Calculated properties

Task: estimate the r2SCAN meta-GGA result for an N dangling bond (backed by two Si) with O in place of the N near the interface of nitrided SiO2 on Si(001) (d_int = 2.0 Å (in a-SiO2, from interface #2)) (remark: one site in one model; not checked against measurements).
Answer: passivation reaction energy (negative if exothermic) exchanging atoms with O2 molecules and N2 molecules (Fermi level at mid-gap of Si) -4.31 eV

Task: estimate the HSE06 hybrid DFT result for an N dangling bond (backed by three Ga) with O in place of the N near the interface of Al2SiO5 on GaN(0001) (1.2 Å into the GaN from interface 2, the N face, (000-1), of GaN against Al2SiO5) (remark: one site in one model; not checked against measurements).
Answer: passivation reaction energy (negative if exothermic) exchanging atoms with O2 molecules and N2 molecules (Fermi level at mid-gap of GaN) -4.20 eV

Q: What does HSE06 hybrid DFT give for an N dangling bond (backed by two Ga and one Al) with O in place of the N near the interface of SiO2 on the polar faces of Al0.25Ga0.75N (1.1 Å into the Al0.25Ga0.75N from interface 2, the N face, (000-1), of Al0.25Ga0.75N against SiO2) (remark: one site in one model; not checked against measurements)?
A: The passivation reaction energy (negative if exothermic) exchanging atoms with O2 molecules and N2 molecules (Fermi level at mid-gap of Al0.25Ga0.75N) is -4.48 eV.